DFT results

crystal; space group; functional; result
CdHg6SeTe2S4; Cm; r²SCAN; "Te–neighbour distance averaged over the 4 closest atoms 2.809 Å; S–neighbour distance averaged over the 4 closest atoms 2.589 Å"
monoclinic HgZnSTe; Cm; HSE; Te–neighbour distance averaged over the 4 closest atoms 2.724 Å
monoclinic Cu2Al2S2TeSe; Pm; HSE; "Te–neighbour distance averaged over the 4 closest atoms 2.582 Å; Se–neighbour distance averaged over the 4 closest atoms 2.446 Å"
Cu4Al4S4TeSe3; Pm; HSE; "Te–neighbour distance averaged over the 4 closest atoms 2.499 Å; Se–neighbour distance averaged over the 4 closest atoms 2.466 Å"